DFT results

Ta3SbO10 [Pm] by SCAN => hole effective mass (harmonic mean over directions) 2.286 m₀
CsTlBr2 (cesium thallium bromide) [P-3m1] by PBE => hole effective mass (harmonic mean over directions) 1.657 m₀, arithmetic mean of the Voigt and Reuss shear moduli 5.39 GPa, aggregate Young's modulus Y (VRH) 14.20 GPa, elastic constant C11 17.65 GPa, elastic constant C12 10.13 GPa
GaAl5P3As3 [P3m1], -2% biaxial strain in the (0001) plane by PBEsol => hole effective mass (harmonic mean over directions) 0.298 m₀, strain energy E_s 9.604 meV per atom, average in-plane normal stress (+ tensile, − compressive) -3.659 GPa
ZrSi4GeN8 [I-4] by LDA (remark: doubtful) => hole effective mass (harmonic mean over directions) 2.196 m₀
Ba2TiSnO6 (barium titanium tin oxide) [Pmm2], +1% biaxial strain in the (010) plane by PBE (remark: doubtful) => hole effective mass (harmonic mean over directions) 1.157 m₀
CuAu-I Al0.5In0.5As, +0.8% uniaxial strain along [110] by PBEsol => hole effective mass (harmonic mean over directions) 0.106 m₀, strain energy E_s 0.294 meV per atom, uniaxial stress (tension positive) 0.479 GPa
TiO2 (titanium oxide) [P3_221], +1.5% biaxial strain in the (0001) plane, other dimensions held by GFN1-xTB (tight binding) (remark: doubtful) => hole effective mass (harmonic mean over directions) 2.695 m₀ [measured: unstrained TiO2 (anatase, I41/amd): hole mass 0.8 m_e]
ordered Sc0.5Al0.5N [R-3m] by PBEsol => hole effective mass (harmonic mean over directions) 0.482 m₀
Mg2CdZn2O5 [R3m] by LDA => hole effective mass (harmonic mean over directions) 0.921 m₀
La2ScAlO6 (lanthanum scandium aluminum oxide) [P-6m2] by PBEsol => hole effective mass (harmonic mean over directions) 2.237 m₀
Be2YN2Cl [P-6m2], -1.6% biaxial strain in the (0001) plane by GLLB-SC (remark: doubtful) => hole effective mass (harmonic mean over directions) 1.115 m₀
KTlCl2 (potassium thallium chloride) [P-3m1] by PW91 => hole effective mass (harmonic mean over directions) 1.231 m₀
TeI, sheet, +0.75% biaxial strain in its plane by PBEsol => hole effective mass (harmonic mean over directions) 1.036 m₀, strain energy E_s 0.358 meV per atom, mean normal membrane stress (tension positive) 0.181 N/m
HfTi3O8 [Cm], -1.2% biaxial strain in the (010) plane by PBEsol => hole effective mass (harmonic mean over directions) 3.056 m₀, strain energy E_s 4.152 meV per atom, average in-plane normal stress (+ tensile, − compressive) -4.234 GPa
Mg3CdZn2O6 [P3m1] by PBE => hole effective mass (harmonic mean over directions) 0.828 m₀, arithmetic mean of the Voigt and Reuss shear moduli 37.01 GPa, aggregate Young's modulus Y (VRH) 100.1 GPa, elastic constant C11 167.5 GPa, elastic constant C12 88.51 GPa
SnO2 (tin oxide), ultrathin sheet, -1% uniaxial strain in its plane, at right angles to a shortest lattice vector by rSCAN (remark: doubtful) => hole effective mass (harmonic mean over directions) 3.594 m₀